First-principles data

cobalt silicide (Co$_3$Si) (space group P6$_3$/mmc, No. 194) was studied in OFR2, where its N(E) within ~0.2 eV of E$_F$ equals 1.267 states/eV per atom, its degree of spin polarisation around E$_F$ equals -70.18 % and its largest on-site spin moment equals 1.123 Bohr magnetons.

Within r2SCAN+SOC, TiMo$_2$Pt$_2$Al$_4$ intermetallic (space group C222, No. 21) (pressure: 4 GPa) is found to have a N(E) within ~0.2 eV of E$_F$ of 0.784 states/eV per atom.

Within DFT-r2SCAN, Tl2Cu2TiSe4 (space group C2/m) is found to have a N(E) within ~0.2 eV of E$_F$ of 0.146 states/eV per atom.

Within DFT-r2SCAN, LaPtSn$_2$ intermetallic (space group P2$_1$/m, No. 11) is found to have a N(E) within ~0.2 eV of E$_F$ of 0.337 states/eV per atom.

AlAsInSb (space group Pmmn, No. 59) was studied in WC, where its N(E) within ~0.2 eV of E$_F$ equals 0.389 states/eV per atom.

Within DFT-HSE06, Cu3Au-type Pt$_3$Ti (under uniaxial strain of +1% in the [001] direction, other dimensions fixed) (remark: doubtful) is found to have a N(E) within ~0.2 eV of E$_F$ of 0.219 states/eV per atom and an average Fermi velocity of 3.538 10⁵ m/s.

Within BLYP, diiron carbide (space group I4/mcm, No. 140) (pressure: 4 GPa) is found to have a N(E) within ~0.2 eV of E$_F$ of 0.803 states/eV per atom, a degree of spin polarisation around E$_F$ of -34.82 % and a largest on-site spin moment of 1.728 Bohr magnetons.

LaYMgAl intermetallic (space group P4mm, No. 99) was studied in SCAN, where its N(E) within ~0.2 eV of E$_F$ equals 0.684 states/eV per atom and its average Fermi velocity equals 2.590 10⁵ m/s.